compound & method & W$_{sep}$ [J/m2] & shortest interfacial contact distance [Å] & ΔΦ (WC relative to Co$_2$FeSi) [eV] \\
\hline
Co$_2$FeSi(100) with a WC(10-10) overlayer & r²SCAN+rVV10 & 5.95 & 2.03 & 1.34 \\